First-principles data

## gaseous Si(SH)4, name: tetrakis(sulfanyl)silane
binary-encounter-Bethe (BEB) theory on Hartree-Fock orbitals with an ωB97M-V threshold results
remark: not checked against measurements
total ionization cross section at an incident electron energy of 10 eV: 0.0844 Å²
total ionization cross section at an incident electron energy of 12 eV: 1.12 Å²
total ionization cross section at an incident electron energy of 15 eV: 3.66 Å²
total ionization cross section at an incident electron energy of 20 eV: 8.24 Å²
total ionization cross section at an incident electron energy of 30 eV: 13.9 Å²
total ionization cross section at an incident electron energy of 50 eV: 17.9 Å²

## AlHF2 on Al/Co-terminated CoAl(110)
detailed balance with unit sticking on RPBE//rev-vdW-DF2 results
remark: the same calculation in rev-vdW-DF2 missed its lab check on binding energies
base-10 logarithm of the desorption rate constant in s⁻¹ at 200 °C: -4.5
base-10 logarithm of the desorption rate constant in s⁻¹ at 300 °C: -0.8
base-10 logarithm of the desorption rate constant in s⁻¹ at 400 °C: 1.8